Calculated properties

BaPtGa [P213], neutral Ga vacancy defect (Vac_Ga), supercell size: 24 atoms, reference: pure elements / optB88-vdW (remark: doubtful: it includes the strain energy of another functional's geometry) / defect formation energy 1.41 eV
Y8Co3IrPd2 [Pm] / HISS / calculated VBM–CBM gap 0.00 eV
SiGe [P-6m2], (0001) face, 19.3 Å thick hydrogen-passivated film / DFT (PBEsol) / calculated VBM–CBM gap 0.46 eV [lab value: Si0.5Ge0.5 (alloy, amorphous): optical gap 1.43 eV (film, hydrogenated a-Si,Ge:H, about 50 at.% Ge, magnetron sputtered, Tauc plot)]
Sc2BiS [R-3m], Cl-for-S substitution (Cl_S), 1 in every 7 substituted / HSE06 hybrid DFT / energy of substitution 1.48 eV
OsRuP4 [P2/m], (110) face, 10.1 Å thin film / SevenNet-0 (machine-learned potential) / surface energy per unit area 0.47 J/m^2
Ta7W5 [Cmmm], neutral Ta-on-W antisite defect (Ta_W) (next to 8 Ta), 24-atom supercell / r2SCAN meta-GGA / DOS near E_F (about ±0.4 eV) 0.841 states/eV per atom
LaHfGe3 [P63/mmc] / r2SCAN meta-GGA / DOS near E_F (about ±0.4 eV) 0.231 states/eV per atom
SrAg2Zn2 [P4/nmm], (100) face, 4.5 Å thin film / HSE06 hybrid DFT (remark: doubtful: it includes the strain energy of another functional's geometry) / surface energy per unit area 0.68 J/m^2
BaIn4Sb2 [C2/m], (010) face, 10.2 Å thin film / DFT (PBEsol) / surface energy per unit area 0.44 J/m^2
HfIr4Al3 [P4/mmm], neutral Al-on-Hf antisite defect (Al_Hf), 32-atom supercell / r2SCAN meta-GGA / DOS near E_F (about ±0.4 eV) 0.255 states/eV per atom
Co3Si [Pmmn] / HSE06 hybrid DFT / calculated VBM–CBM gap 0.00 eV [lab value: Co3Si (phase not stated): band gap 0 eV (metallic, no gap)]
Cd2Zn3S2Se3 [Imm2] / HSE06 hybrid DFT / calculated VBM–CBM gap 1.97 eV